Simulation summary

Formula  Symmetry  Case  Method  Remark  Result
gas-phase ion-pair formation e⁻ + ZnMe(GeH3) → ZnMe⁺ + GeH3⁻ + e⁻  -  -  r²SCAN-D4//ωB97X-D3(BJ)  not checked against measurements  minimum energy thermochemically required for the reaction at 0 K 8.67 eV
bulk CuCl2  C2/m  etch reaction CuCl2(s) + 2 HCOOH(g) → Cu(HCOO)2(g) + 2 HCl(g)  RPBE//r²SCAN+rVV10  only r2SCAN+rVV10 has a lab check's verdict  ΔE<sub>rxn</sub> per atom removed (overall reaction) 1.12 eV
the aqueous cleavage of the Si-Si bond of SiH(OSiH3)(SiH3)-SiH3 (a cluster model of silicon's native oxide) by F⁻  -  3 further explicit waters, etchant at 1 mol/L, associative path  ωB97M-V/C-PCM//B3LYP-D4  this method missed its lab check; no saddle was found, so a constrained structure stands in for it  G<sub>rel</sub> of the 1st TS (forming Si–F bond, 25 °C, zero at separated reactants) 45.1 kJ/mol; Gibbs free energy of TS2 (Si–Si bond cleavage) relative to the separated reactants at 25 °C 56.1 kJ/mol; G(TS3, Si-O forming) − G(separated reactants) at 25 °C 59.9 kJ/mol
B at the symmetric Σ3 (111)[1-10] tilt GB in body-centered cubic Mo  -  interstitial segregant, 5.82 atoms/nm² of boundary  PBEsol + Landauer transport  the same calculation in r2SCAN missed its lab check on pure metals' clean boundaries  increase in resistance-area product over the clean boundary -0.005 fΩ m²; resistance–area product (RA) 0.765 fΩ m²; 1 − T̄ (T̄ = mean electron transmission probability) 48.9 %; Landauer conductance per unit area 0.6388 ×10¹⁵ S/m²
adsorbed N<sub>2</sub>H<sub>4</sub> on clean CoSi<sub>2</sub>(111) with a Si–Co–Si triple layer as the outermost layer  -  adsorbed without dissociation, 0.91/nm²  r²SCAN+rVV10  -  shortest adsorbate–surface N–Si distance 1.93 Å; largest change in nitrogen-nitrogen bond length on adsorption 0.023 Å; maximum adsorption-induced N–H bond length change 0.012 Å
gas-phase reaction MnCl3 → MnCl2 + Cl  -  -  a collision-limit estimate on ωB97M-V//PBE0-D3(BJ)  not checked against measurements  common logarithm of an upper bound on the high-pressure-limit rate constant in s⁻¹ at 200 °C -2.2; common logarithm of an upper bound on the high-pressure-limit rate constant in s⁻¹ at 300 °C 0.9; common logarithm of an upper bound on the high-pressure-limit rate constant in s⁻¹ at 400 °C 3.0
methylated amorphous SiO2 (a model of SiOCH), with 2.8 Si-CH3 and 1.4 OH per nm²  -  methoxytrimethylsilane adsorbed, 1.45 nm² cell  transition-state theory on ωB97M-V//r²SCAN+rVV10  not checked against measurements; one patch of a glass that a learned potential made; the slab may have a lower form  activation energy for molecular desorption from the Arrhenius equation at 250 °C 0.80 eV; log10(k<sub>des</sub>/s⁻¹) for molecular desorption at 150 °C 8.6; log10(k<sub>des</sub>/s⁻¹) for molecular desorption at 250 °C 10.5; log10(k<sub>des</sub>/s⁻¹) for molecular desorption at 350 °C 11.7; log10(k<sub>des</sub>/s⁻¹) for molecular desorption at 450 °C 12.5
*CH<sub>3</sub>C(C)CH<sub>2</sub> → *CH<sub>3</sub>C(C)CH + *H on TaSi<sub>2</sub>(10-12) (Si-terminated)  -  -  r²SCAN+rVV10//rev-vdW-DF2  the same calculation in rev-vdW-DF2 missed its lab check; the surface itself rearranges  E<sub>a</sub> from the adsorbed reactant 0.69 eV
Pt2Si  I4/mmm  interstitial Pt  r²SCAN + transition-state theory with r²SCAN vibrations  this method missed its lab check on diffusion in compounds  log10 D<sub>d</sub> ∥ c (defect diffusivity in cm²/s, T = 300 °C) -9.3
reaction Ti(CH3NCH2)(N(CH3)2)* → Ti(N(CH3)2)* + CH3NCH2* on Si-terminated C49-TiSi2(021) (axes a < c < b)  -  -  rev-vdW-DF2  this method puts whole depositions too far uphill  ΔE of reaction with adsorbates at infinite separation 0.08 eV
bare Ru(0001)  -  bis(cyclopentadienyl)cobalt adsorbed, 1.01 nm² cell  r²SCAN+rVV10  -  d(C_ads–Ru_surf), shortest 2.24 Å; maximum C-C bond elongation in the molecule upon adsorption 4 %; sum of the Bader net atomic charges over the adsorbed molecule -0.07 e
bare, unpassivated (110) RuAl  -  Ru atom (bonded to 4 O, and to 2 Al and 2 Ru of the surface) of intact adsorbed RuO4, coverage = 1.00/nm2  r²SCAN+rVV10  partly dissociated, with a bond stretched by over 18%; at best metastable, as a reacted form is lower  r(Ru-O) 2.05 Å; Ru–Al bond length to the surface 2.34 Å; d(Ru_ads–Ru_surf) 2.62 Å; height above the topmost non-hydrogen atom of the adsorbate-free surface 1.5 Å
gaseous FeH(CO)2  -  name: dicarbonylhydridoiron  ωB97M-V//ωB97X-D3(BJ)  a ground state's spin is unsure  Fe 3d character of the orbital vacated on vertical ionization 48 %; C 2p character of the orbital vacated on vertical ionization 18 %; H 1s character of the orbital vacated on vertical ionization 14 %; O 2p character of the orbital vacated on vertical ionization 11 %; Fe 4s character of the orbital vacated on vertical ionization 4 %; RMS radius of the orbital vacated by vertical ionization 1.7 Å
reaction AlHBr(g) + e⁻ → AlH⁺(g) + Br(g) + 2e⁻  -  -  ωB97M-V//ωB97X-D3(BJ)  not checked against measurements  minimum energy thermochemically required for the reaction at 0 K 10.98 eV
polar orthorhombic (Pca21) ZrO<sub>2</sub> with In on 6.25% of the cation sites and compensating vacancies on 1.56% of the O sites  -  (001) layer strained biaxially by -2%, random alloy modelled by a single Zr<sub>30</sub>In<sub>2</sub>O<sub>63</sub> SQS, no domain walls, long axis as 1 and polarization direction as 3, fluorite taken as the nonpolar reference  r²SCAN+rVV10  not checked against measurements  C11 425 GPa; C22 387 GPa; C33 408 GPa; C23 150 GPa; C13 138 GPa; C12 195 GPa
Mo-site Hf paired with a neighbouring Se vacancy in free-standing ML 2H-MoSe<sub>2</sub>  -  -  r²SCAN+rVV10 + spin-orbit coupling  such values missed their lab check  (+/0) donor level above the valence band -0.27 eV; donor ionization energy (+/0) 1.73 eV; ε(+1/0) vs. vacuum -5.75 eV; acceptor ionization energy (0/−) 0.52 eV; (0/−) acceptor level below the conduction band 0.95 eV; ε(0/-1) vs. vacuum -4.96 eV
gaseous TiCl4  -  name: titanium tetrachloride  r²SCAN-D4//ωB97X-D3(BJ)  not checked against measurements  first adiabatic ionization energy 11.11 eV; vertical electron affinity 1.89 eV; AEA 2.45 eV; vertical photodetachment energy of the anion 2.78 eV
cubic Y<sub>2</sub>O<sub>3</sub>  -  O–O defect pair (O<sub>i</sub>–O<sub>i</sub>), charge 0, atom: Y with 7 O at 2.22 to 2.36 Å, 2.2 Å from the defect  HSE06 ΔSCF on r²SCAN geometries  such values missed their lab check, which had only other elements  Y 3d XPS chemical shift vs. the equivalent site in the defect-free crystal -0.25 eV; Y 3d BE shift referenced to the mean over Y sites in the pristine host -0.28 eV
InAs  -  Fe replacing In, neutral charge state, spin moment 5 μ<sub>B</sub>, defect density 1×10²⁰ cm⁻³  r²SCAN + T-matrix and Boltzmann transport  this method missed its lab check; leaves out scattering by the defect's spin or reorientation; the host's gap nearly or wholly closes in this functional  mean phonon-defect scattering rate at 0.5 THz (mass perturbation only) 0.016 ns⁻¹; mean phonon-defect scattering rate at 1 THz (mass perturbation only) 0.39 ns⁻¹; mean phonon-defect scattering rate at 1.5 THz (mass perturbation only) 5.1 ns⁻¹; mean phonon-defect scattering rate at 2 THz (mass perturbation only) 20 ns⁻¹
cyclo[C(CH2CH3)CH2CH2CH2CH2] adsorbed on Ru/Si-terminated CsCl-type RuSi(110)  -  -  optB88-vdW//rev-vdW-DF2  the same calculation in rev-vdW-DF2 missed its lab check  formation energy relative to CH<sub>4</sub>(g) and H<sub>2</sub>(g) 4.69 eV
bare Ru(0001) versus methylated amorphous SiO<sub>2</sub> (SiOCH model) with 2.8 Si-CH<sub>3</sub> per nm² and 1.4 OH per nm²  -  initial uptake of (2,4-dimethylpentadienyl)(ethylcyclopentadienyl)ruthenium after the inhibitor (dimethylamino)trimethylsilane (100 Pa; a full layer wherever it stays), precursor supplied at 10 Pa  transition-state theory on optB88-vdW//r²SCAN+rVV10 (no better than guessing on published processes)  r2SCAN+rVV10 missed its lab check on sticking probabilities; first steps on ideal surfaces, not a film's selectivity; one patch of a glass that a learned potential made; the slab may have a lower form; this approach missed its lab check on selectivity; uptake on Ru(0001) may be too high; uptake on SiOCH is rough  decadic logarithm of the uptake rate ratio r(Ru(0001))/r(SiOCH) at 150 °C 8.6; decadic logarithm of the uptake rate ratio r(Ru(0001))/r(SiOCH) at 250 °C 6.2; decadic logarithm of the uptake rate ratio r(Ru(0001))/r(SiOCH) at 350 °C 4.9
TaP  I4<sub>1</sub>md, #109  isolated 0.65 nm thick (112) slab, 6-atomic-layer film with inequivalent surfaces, Ta termination on top, at 300 K, current parallel to [1-10], atomic-sphere projection  r2SCAN meta-GGA  magnetic here, unlike the bulk, perhaps spuriously; functionals differ widely on its moments  G<sub>layer</sub>/G<sub>total</sub> (ballistic, layer 1 from the top, Ta) 43.2 %; G<sub>layer</sub>/G<sub>total</sub> (ballistic, layer 2 from the top, P) 3.8 %; G<sub>layer</sub>/G<sub>total</sub> (ballistic, layer 3 from the top, Ta) 18.9 %; G<sub>layer</sub>/G<sub>total</sub> (ballistic, layer 4 from the top, P) 1.6 %; G<sub>layer</sub>/G<sub>total</sub> (ballistic, layer 5 from the top, Ta) 29.8 %; G<sub>layer</sub>/G<sub>total</sub> (ballistic, layer 6 from the top, P) 2.8 %
gas-phase dissociative ionization e⁻ + GeH3(NHtBu) → GeH2(NHtBu)⁺ + H + 2 e⁻  -  -  PBE0-D3(BJ)//ωB97X-D3(BJ)  not checked against measurements  minimum energy thermochemically required for the reaction at 0 K 9.64 eV
nitrogen substituting for oxygen in amorphous indium zinc oxide with In:Zn = 2:1  -  site: O, original first shell: 3 In at 2.09/2.22/2.25 Å + 1 Zn at 2.47 Å  DD-PBE0  a learned potential made the glass; not checked against measurements, and a related check on crystals missed; a single hole may be bound too weakly; one site in one model  donor ionization energy (+/0) -0.77 eV; (+/0) donor level above the valence band 3.29 eV
the gas-phase reaction Bi(NiPr2)3 → Bi(NiPr2)2 + NiPr2  -  -  r²SCAN-D4//PBE0-D3(BJ)  not checked against measurements  bond dissociation enthalpy at 298 K 131.7 kJ/mol
the first transition state in the aqueous cleavage of the Si-O bond of Si(NHSiH3)2(OH)-OSiH3 (a cluster model of silicon oxynitride) by water (helped by H3PO4)  -  3 further explicit waters, etchant at 1 mol/L, associative path; at this point: Si-O forms  ωB97M-V/SMD//B3LYP-D4  -  Si-O Wiberg bond order (bond to the leaving group) 0.76; IAO charge on the central Si atom 1.84 e; IAO-derived partial atomic charge on the O being displaced -1.00 e; Si-O Wiberg bond order (forming bond) 0.09
gas-phase dissociation SiCl2(OMe2) → SiCl(OMe2) + Cl  -  -  PBE0-D3(BJ)//ωB97X-D3(BJ)  not checked against measurements  0 K bond dissociation energy 4.36 eV
isolated system of one neutral boron atom and one neutral germanium atom  -  lowest state found, impact parameter b = 0, vs. E<sub>cm</sub>  scalar-relativistic PBE0  not checked against measurements  distance of closest approach at 1 eV 1.464 Å; distance of closest approach at 3 eV 1.382 Å; distance of closest approach at 10 eV 1.219 Å; distance of closest approach at 30 eV 0.993 Å; distance of closest approach at 100 eV 0.727 Å; distance of closest approach at 300 eV 0.527 Å
GaInZnO<sub>4</sub>  R3m, #160  Fe replacing Ga, ordered structure, charge state +1, 4 unpaired electrons, phonon-carrier scattering neglected, directionally averaged  HSE06 (partly with r²SCAN force constants) + T-matrix and Boltzmann transport  the same calculation in r2SCAN missed its lab check on dopants that give free carriers; the defect's scattering is probably a little low; leaves out scattering by the defect's spin or reorientation; the change in the bonds probably reaches beyond the atoms calculated; the real, disordered material conducts heat much less well  defect concentration giving Δκ<sub>L</sub>/κ<sub>L</sub>,0 = −10% at 300 K 3e+20 cm^-3
Sr  Im-3m  r2SCAN structure  HSE06 hybrid DFT  -  ⟨v<sub>F</sub>⟩ 4.40 ×10⁵ m/s
YCl<sub>2</sub>(OH<sub>2</sub>) + Cl⁺ + 2e⁻ channel in the electron ionization of gas-phase YCl<sub>3</sub>(OH<sub>2</sub>)  -  -  ωB97M-V//ωB97X-D3(BJ)  not checked against measurements  minimum energy thermochemically required for the reaction at 0 K 18.63 eV
reaction Ti(C<sub>2</sub>H<sub>5</sub>)Br<sub>3</sub>* → TiBr<sub>3</sub>* + C<sub>2</sub>H<sub>5</sub>* on Al-terminated γ-TiAl(110)  -  -  RPBE//rev-vdW-DF2  -  E<sub>a</sub> from the adsorbed reactant 0.63 eV